Simulation summary

Within LAK, neutral interstitial polonium in zinc-blende BePo (32 atoms per supercell) is found to have a total spin moment ms of the cell of 2 Bohr magnetons and a maximum site-projected spin moment of 0.542 Bohr magnetons.
Within PET-OMat-S (machine-learned potential), CaCu2Si (space group R-3m) is found to have a G_Hill of 40.78 GPa, a VRH Young's modulus of 102.7 GPa, a single-crystal elastic constant C11 of 185.0 GPa, a single-crystal elastic constant C12 of 44.43 GPa, a single-crystal elastic constant C13 of 22.07 GPa and a single-crystal elastic constant C33 of 115.6 GPa.
Within DFT (PBEsol), a neutral Co-on-Si antisite (3-fold site) in Co2Hf3Si4 (space group C2/m) (27-atom cell, from the pure elements) is found to have a formation energy of 0.4 eV.
Within DFT (r2SCAN), TaN (space group P-62m) is found to have a calculated energy gap of 0.0 eV. Measurements on TaN (P-62m) find a band gap of 0 eV (ε, hexagonal, a metal, no gap).
Within hybrid DFT (HSE06), boron replacing carbon in TiMnGaC (space group P-6m2) (1 out of 8) is found to have a density of states within about 0.4 eV of the Fermi energy of 0.273 states/eV per atom, a spin polarization P close to the Fermi level of -18.92 %, a total spin moment ms of the cell of 27.12 Bohr magnetons and a maximum site-projected spin moment of 3.694 Bohr magnetons.
The (110) surface of Heusler NbCo2Al (space group Fm-3m) (8.3 Å film) was studied in DFT (LDA) (remark: doubtful), where its E_vac − EF equals 4.7 eV.
An isolated sheet of CdZn2Se3 was studied in hybrid DFT (HSE06), where its calculated widest DOS gap near the Fermi level EF equals 3.180 eV and its calculated energy of the lowest unoccupied state relative to the highest occupied state equals 3.180 eV.
Within DFT (PBEsol), a neutral titanium-on-iridium antisite in Ti3Ir2Ge3 (space group P-62m) (relative to the pure elements, supercell of 24 atoms) is found to have a formation energy of 1.7 eV.
Within EAM (force field), a (11-20)-oriented surface of FeCo5Pd (space group R3m) (d_slab = 3.8 Å) is found to have a specific surface energy of 2.1 J/m^2.
Within hybrid DFT (HSE06), iodine replacing sulfur (3-fold site) in AgPbAsS3 (space group P21/c) (1 out of 12) (remark: doubtful) is found to have a calculated widest DOS gap near the Fermi level EF of 1.415 eV.
Ti3AlCu12 (space group Fmm2) was studied in PET-MAD-S 1.6 (machine-learned potential), where its G_Hill equals 53.99 GPa, its VRH Young's modulus equals 143.2 GPa, its frequency of the highest optical mode at Γ in the computed cell equals 294.4 cm⁻¹, its mixing enthalpy with respect to Pmmn TiCu3 and Pmmn AlCu3 equals 26.86 meV per atom, its ν_VRH equals 0.326 and its speed of sound (longitudinal, polycrystalline) equals 5.192 km/s.
Within BLYP, a neutral barium-site vacancy in Ba2RuH6 (space group Fm-3m) (relative to the pure elements, supercell of 36 atoms) is found to have a formation energy of 5.0 eV.
Within DFT (PBEsol), a neutral selenium-site vacancy (site 2 of 2) in MnCr2GeSe6 (space group R3) (relative to the pure elements, supercell of 30 atoms) is found to have a formation energy of 2.1 eV.
A neutral nickel-on-platinum antisite in CaNiPt3O8 (space group R-3m) (26 atoms per supercell) was studied in r²SCANh, where its calculated widest DOS gap near the Fermi level EF equals 1.433 eV, its calculated energy of the lowest unoccupied state relative to the highest occupied state equals 1.433 eV, its total spin moment ms of the cell equals 4 Bohr magnetons and its maximum site-projected spin moment equals 1.748 Bohr magnetons.
TiNb10 (space group C2/m) was studied in r²SCAN+D3(BJ)-ATM, where its volume equals 18 Å³/atom.
A (110)-oriented surface of V2Cr2GaSe8 (space group Imm2) (d_slab = 15.1 Å) was studied in r²SCAN+rVV10, where its ionization potential equals 5.4 eV.
Ti3Rh6Sn2Ge (space group Immm) was studied in SG4, where its density of states within about 0.4 eV of the Fermi energy equals 0.526 states/eV per atom and its mixing enthalpy with respect to I4/mmm TiRh2Sn and I4/mmm TiRh2Ge equals 0.063 meV per atom.
Within HISS, HfNi2Si2 (space group P4/nmm) (remark: doubtful: it relaxed to a cell whose proportions differ from the given one's by over 8%) is found to have a density of states within about 0.4 eV of the Fermi energy of 0.276 states/eV per atom.
Within DFT (PBEsol), CaAu2In2 (space group I4/mmm) is found to have a lowest Γ-point phonon frequency excluding acoustic modes (imaginary reported as negative) of 43.31 cm⁻¹.
Al2NP (space group Pmc21) was studied in DFT (PBEsol), where its calculated smallest direct gap equals 0.621 eV.
Mn3Ir2Pt10Ga (space group P4mm) (intermediate pair configuration) was studied in MACE-MPA-0 (machine-learned potential), where its binding energy Eb of the defect pair (negative for attraction) equals 0.046 eV.
Within DFT (r2SCAN), a (010)-oriented surface of MgY2Te4 (space group C2/m) (d_slab = 10.6 Å) is found to have a specific surface energy of 0.5 J/m^2.
The (100) surface of K2CdSiTe4 (space group I-42m) (12.7 Å film) was studied in hybrid DFT (HSE06), where its specific surface energy equals 0.2 J/m^2.
Within hybrid DFT (HSE06), the (11-20) surface of FrPbCO3F (space group P-6m2) (13.5 Å film) (remark: doubtful: the cells may differ in a second way, such as a distortion that only some of them made, so their differences needn't come from the stated change) is found to have a calculated smallest direct gap of 4.651 eV.